DFT results

Ti3Nb2Si3 in P63/mcm, interstitial He atom (He(i)) by r2SCAN => binding energy E_b of one inserted He atom -2.02 eV, relaxation volume of one He interstitial 3.8 Å³, ΔM_tot of the cell on adding one He atom 0.00 μ_B
protoenstatite (magnesium metasilicate), interstitial He atom (He(i)) by r2SCAN => binding energy E_b of one inserted He atom -0.91 eV, relaxation volume of one He interstitial 4.4 Å³, ΔM_tot of the cell on adding one He atom 0.00 μ_B
TiSi2-type titanium digermanide, interstitial He atom (He(i)) by r2SCAN => binding energy E_b of one inserted He atom -3.39 eV, relaxation volume of one He interstitial 14.2 Å³, ΔM_tot of the cell on adding one He atom 0.00 μ_B
Ti3Nb2Ge3 in I4/m, interstitial He atom (He(i)) by r2SCAN => binding energy E_b of one inserted He atom -3.13 eV, relaxation volume of one He interstitial 7.0 Å³, ΔM_tot of the cell on adding one He atom 0.00 μ_B
Ti5Ge3 in P63/mcm, interstitial He atom (He(i)) by r2SCAN => binding energy E_b of one inserted He atom -2.15 eV, relaxation volume of one He interstitial 4.7 Å³, ΔM_tot of the cell on adding one He atom 0.00 μ_B
cubic trivanadium silicide, interstitial He atom (He(i)) by r2SCAN => binding energy E_b of one inserted He atom -3.66 eV, relaxation volume of one He interstitial 4.9 Å³, ΔM_tot of the cell on adding one He atom -2.89 μ_B
Zr5Al2Si in Cmcm, interstitial He atom (He(i)) by r2SCAN => binding energy E_b of one inserted He atom -1.83 eV, relaxation volume of one He interstitial 5.0 Å³, ΔM_tot of the cell on adding one He atom 0.00 μ_B
C40 vanadium disilicide, interstitial He atom (He(i)) by r2SCAN => binding energy E_b of one inserted He atom -5.05 eV, relaxation volume of one He interstitial 10.9 Å³, ΔM_tot of the cell on adding one He atom -1.49 μ_B